NiPtCu (space group Imm2); r2SCAN; 11 component of the elastic stiffness tensor in Voigt notation 287 GPa; 12 component of the elastic stiffness tensor in Voigt notation 153 GPa; 13 component of the elastic stiffness tensor in Voigt notation 123 GPa; 22 component of the elastic stiffness tensor in Voigt notation 240 GPa; 23 component of the elastic stiffness tensor in Voigt notation 178 GPa; 33 component of the elastic stiffness tensor in Voigt notation 333 GPa
W2TeSe3 (space group P-6m2); r2SCAN+rVV10 shifted to the HSE06 gap; static refractive index n(0) 3.59; electronic part of the relative permittivity (ε_el) 12.9; index of refraction at 589 nm 4.11; double refraction at long wavelengths 0.724; Δn at 589 nm 0.962; direct optical absorption onset E_onset at 1 μm⁻¹ 1.58 eV
Ag2AuNpO6 (space group C2/m); r2SCAN; r2SCAN E_g w/o SOC 0.30 eV
SrLa2InO (space group P4/mmm); r2SCAN+rVV10; nearest-neighbour La–O distance 2.54 Å; nearest-neighbour Sr–O distance 2.56 Å; nearest-neighbour Sr–In distance 3.59 Å
Fe2ZrGe (space group Fm-3m); r2SCAN; magnetization M 0.00 Bohr magnetons per atom
Mg2Ni7Al12 (space group P-6); r2SCAN; avg. Bader charge (Mg) 1.58 e; avg. Bader charge (Ni) -3.04 e; avg. Bader charge (Al) 1.51 e
Rb2Cu2CrTe4 (space group C2/m); r2SCAN+rVV10; electric field gradient (EFG) V_zz at rubidium nuclei -3.22 ×10²¹ V/m²; Rb-site field-gradient asymmetry parameter 0.12; magnitude of the Rb quadrupole coupling constant 10.4 MHz; highest NQR transition frequency for Rb 5.22 MHz; electric field gradient (EFG) V_zz at copper nuclei 2.55 ×10²¹ V/m²; Cu-site field-gradient asymmetry parameter 0.95
VFe4Ni3 (space group Immm); r2SCAN; calculated bandgap 0.00 eV